DFT results

## Pu2FrCl6 (C2/m, monoclinic)
r2SCAN+rVV10 shifted to the HSE06 gap results
b-axis refractive index at 589 nm: 1.58
RI at 589 nm (vibration direction 30° from a): 1.79
principal refractive index at 589 nm (axis inclined 31° to c): 1.82

## AgPdSr2 (P21/m, monoclinic)
r²SCAN results
G-modulus: 17.7 GPa
Young's modulus E: 45.8 GPa
Poisson's ratio ν: 0.29
mass density: 5.52 g/cc
bulk modulus: 35.9 GPa
universal anisotropy index A^U: 0.36

## V3OF11 (P1, triclinic)
r2SCAN+U+rVV10 results
E_form: -2.85 eV atom⁻¹

## N2H7ZnPO4 (P21/c, monoclinic)
r2SCAN+rVV10 results
N–H nearest-neighbor distance: 1.02 Å
P–O nearest-neighbor distance: 1.53 Å
Zn–O nearest-neighbor distance: 1.91 Å

## TaNbCrMn (F-43m)
r²SCAN results
ε2 at 0.5 eV excluding the intraband (Drude) term: 52
ε2 at 0.75 eV excluding the intraband (Drude) term: 24
ε2 at 1 eV excluding the intraband (Drude) term: 21
ε2 at 1.25 eV excluding the intraband (Drude) term: 19
ε2 at 1.5 eV excluding the intraband (Drude) term: 23
ε2 at 2 eV excluding the intraband (Drude) term: 30

## RbCsGeCl4 (I4mm, tetragonal)
r2SCAN+rVV10 results
Bader partial charge averaged over Cs sites: 0.87 e
Bader partial charge averaged over Rb sites: 0.88 e
Bader partial charge averaged over Ge sites: 1.17 e
Bader partial charge averaged over Cl sites: -0.73 e

## Ga4Ir3Rh (P4/mmm, tetragonal)
r²SCAN results
worst-axis ρ0λ: 17.9 ×10⁻¹⁶ Ω m²

## Ag2Br3Cl6 (C2/c, monoclinic)
r2SCAN+rVV10 results
E_form: -0.34 eV atom⁻¹

## In2YCa2 (P4/mbm, tetragonal)
r²SCAN results
principal EFG component Vzz at the In site: 16.4 ×10²¹ V/m²
EFG asymmetry parameter η at the In site: 0.84
In NQCC (absolute value): 305 MHz
highest ν_NQR(In): 47.8 MHz

## La2W3Si4 (P21/c)
r²SCAN results
unscreened free-carrier plasma energy ħω_p: 2.27 eV
minimum principal-axis bare plasma energy ħω_p,min: 1.65 eV
lowest plasmon energy: 16.44 eV
αs (opaque sample): 47 %
visible light transmittance of a 10 nm film: 24 %
hyperbolic window width: 0.00 eV

## Zn2Pt2Hf (Fddd, orthorhombic)
r²SCAN results
ε2 at 3 eV excluding the intraband (Drude) term: 16
ε2 at 5 eV excluding the intraband (Drude) term: 10

## Pd2GeSi (Pmc21, orthorhombic)
r²SCAN results
ε2 at 3 eV excluding the intraband (Drude) term: 14
ε2 at 5 eV excluding the intraband (Drude) term: 9.3

## InAg3Mg4 (P4/mmm, tetragonal)
r²SCAN results
principal EFG component Vzz at the Mg site: -0.14 ×10²¹ V/m²
EFG asymmetry parameter η at the Mg site: 0.17
Mg NQCC (absolute value): 0.692 MHz
highest ν_NQR(Mg): 0.206 MHz
principal EFG component Vzz at the In site: -0.27 ×10²¹ V/m²
EFG asymmetry parameter η at the In site: 0.00

## In3CoLa3Si2 (P-62m, hexagonal)
r²SCAN results
orbital-resolved DOS at EF for La 5d (eV⁻¹ per La atom): 0.49
orbital-resolved DOS at EF for La 4f (eV⁻¹ per La atom): 0.040
orbital-resolved DOS at EF for Co 3d (eV⁻¹ per Co atom): 0.40
orbital-resolved DOS at EF for In 5s (eV⁻¹ per In atom): 0.013
orbital-resolved DOS at EF for In 5p (eV⁻¹ per In atom): 0.12
orbital-resolved DOS at EF for Si 3p (eV⁻¹ per Si atom): 0.080

## AgTe2Se (I4mm, tetragonal)
r2SCAN+rVV10 results
reflection dip wavelength λ_dip: 560 nm
reflectance at the dip: 70 %

## PuPtPbO6 (P-31c, trigonal)
r²SCAN results
in-plane electron effective mass m*ab: 7.8 m0